{"compound": "SiH", "space_group": "P3̄m1, #164", "system": "(0001) facet, outermost layer H, subsurface Si", "method": "r2SCAN+rVV10", "outward displacement of the outermost H atoms relative to the slab centre [Å]": 0.00}
{"compound": "Be₂Te₇Cl₆", "space_group": "Pnnm, #58", "system": "S-for-Cl substitution (S_{Cl}), lattice site 8h, frac. coords 0.14 0.15 0.15, host decomposition products as atomic reservoirs", "method": "r2SCAN+rVV10 with HSE06 band edges", "formation energy for E_F in the middle of the band gap [eV]": 0.66}
{"compound": "ErPdSn", "space_group": "P-62m", "system": "(10-10) surface, ending in half a plane of ErPdSn over Sn", "method": "r2SCAN", "surface energy [J/m^2]": 1.3}
{"compound": "orthorhombic Ca2Si", "space_group": "Pnma", "system": "B on Si's site", "method": "r2SCAN with HSE06 band edges", "(0/1-) defect level above the top of the valence band [eV]": 0.41, "(0/1-) defect level below the bottom of the conduction band [eV]": 0.30}
{"compound": "Cu₂HgSnSeS₃", "space_group": "Cm, #8", "system": "(110) facet, outermost layer half a layer of Hg, subsurface Se and, on the other side, outermost layer half a layer of Hg, subsurface S", "method": "r2SCAN", "averaged surface energy E_surf [J/m^2]": 0.40, "mean surface stress (f_xx + f_yy)/2 (tension positive) [N/m]": 0.0}
{"compound": "lead zirconate", "space_group": "I4/mcm, #140", "system": "(001) facet, outermost layer PbO, subsurface ZrO₂ and, on the other side, outermost layer ZrO₂, subsurface PbO", "method": "r2SCAN", "averaged surface energy E_surf [J/m^2]": 0.94, "mean surface stress (f_xx + f_yy)/2 (tension positive) [N/m]": 1.2}
{"compound": "Cd3ZnSe4", "space_group": "P-43m", "system": "Mn on Zn's site", "method": "r2SCAN+rVV10 with HSE06 band edges", "number of singly occupied orbitals in the 0 charge state": 5}
{"compound": "LaCrOS₂", "space_group": "Pnma, #62", "system": "(100) facet, outermost layer S, subsurface Cr, from the bulk band edges", "method": "HSE06", "ionization potential [eV]": 5.8}
{"compound": "BaCu₂SnSeS₃", "space_group": "P1, #1", "system": "(11̄0) facet, outermost layer Cu, subsurface 2 S, from the bulk band edges", "method": "r2SCAN+rVV10", "electron affinity χ [eV]": 4.2}
{"compound": "BeGaI₃", "space_group": "Ama2, #40", "method": "r2SCAN+rVV10", "d_NN(Be–I) [Å]": 2.35, "d_NN(Ga–I) [Å]": 3.14}
{"compound": "Y₂Pd₂In", "space_group": "P4/mbm, #127", "system": "neutral Y vacancy (V_{Y}), under yttrium-rich conditions", "method": "r2SCAN", "formation energy before geometry optimization [eV]": 3.55, "ΔM_tot [μB]": 0.0}
{"compound": "Mg₂Cd₃TeS₄", "space_group": "I4̄m2, #119", "system": "N-for-S substitution (N_{S}), 4f position, fractional coordinates 0, 0.5, 0.64", "method": "DD-RSH-CAM", "remark": "further charges may be stable", "(0/1-) defect level above the top of the valence band [eV]": 0.49, "(0/1-) defect level below the bottom of the conduction band [eV]": 1.82}